| Compound | Case | Theory | Remark | Log10 of the defect's diffusivity in cm²/s (charge +1, at 100 °C) | Log10 of the defect's diffusivity in cm²/s (charge +1, at 200 °C) | Log10 of the defect's diffusivity in cm²/s (charge +1, at 300 °C) | Log10 of the defect's diffusivity in cm²/s (charge +1, at 400 °C) |
|---|---|---|---|---|---|---|---|
| interstitial H in amorphous In-Ga-Zn oxide (In:Ga:Zn = 1:2:1) | 171-atom sample no. 5 | HSE06 + transition-state theory with r2SCAN prefactors | a learned potential made the glass; the activation energy is too high, to judge by measurements; the highest saddle's energy is only estimated | -16.0 | -12.9 | -10.9 | -9.5 |
| hydrogen interstitial defect in a-In-Ga-O, In/Ga = 1/1 | realization no. 5 of the 180-atom cell | DD-PBE0 + transition-state theory with r2SCAN prefactors | a learned potential made the glass; the activation energy is too high, to judge by measurements | -18.4 | -14.7 | -12.2 | -10.5 |